Calculated properties

PBEsol run on IrAl3 (C2/m), (010) surface, 7.3 Å film finished: work function = 4.46 eV
LDA run on NiTeSe (11-20) surface (P3m1), 9.2 Å film finished: work function = 5.00 eV
PBE run on MgCuAl2 (001) surface (Cmcm), 3.6 Å film finished: work function = 4.08 eV
PBEsol run on Sb2Te3 (100) surface (Immm), 4.3 Å film finished: work function = 4.20 eV [measured: Sb2Te3 (R-3m): work function 4.45 eV (bulk material value)]